Calculated properties

When monoclinic Ge1 Hf2 S4 Se2 (space group Cm, #8) (-1% uniaxial strain along [010]) is calculated with r²SCAN+D3(BJ) (remark: doubtful: two programs disagree under rVV10), the longest distance from S to its first shell of neighbours is 2.559 Å.
We ran r2SCAN meta-GGA on Cu2Al2S3Te (space group C2) (+1.5% biaxial strain in the (100) plane) and found that its longest distance from S to its first shell of neighbours is 2.365 Å and its strain normal to the (100) plane is -1.794 %.
We ran r2SCAN meta-GGA on orthorhombic Mg1 Pb2 S1 Se2 (space group Imm2, #44) and found that its longest distance from S to its first shell of neighbours is 3.102 Å.
When enargite-type Cu3PS4 (-1.6% biaxial strain in the (001) plane) is calculated with r2SCAN meta-GGA, the longest distance from S to its first shell of neighbours is 2.297 Å and the strain normal to the (001) plane is 0.973 %.